Simulation summary

As<sub>2</sub>Fe<sub>2</sub>Y (I4/mmm) by DFT-r2SCAN => volume per atom 17.6 Å³ per atom
Pd<sub>2</sub>Pt<sub>3</sub>Sc<sub>4</sub> (C2/m) by DFT-r2SCAN => volume per atom 17.3 Å³ per atom
Pt<sub>12</sub>RhSn<sub>3</sub> (P4/mmm) by DFT-r2SCAN => volume per atom 16.0 Å³ per atom
BaCa<sub>15</sub>Sr<sub>4</sub> (P4/mmm) by DFT-r2SCAN => volume per atom 46.8 Å³ per atom
AmBa<sub>2</sub>O<sub>6</sub>Y (Fm-3m) by DFT-r2SCAN => volume per atom 16.3 Å³ per atom
CdLi<sub>4</sub>Pt<sub>2</sub>Zn (P-4m2) by DFT-r2SCAN => volume per atom 14.7 Å³ per atom
monoclinic AuSnZn₂ (Cm) by DFT-r2SCAN => volume per atom 19.7 Å³ per atom
Ni<sub>10</sub>ScZr (Pmmm) by DFT-r2SCAN => volume per atom 12.5 Å³ per atom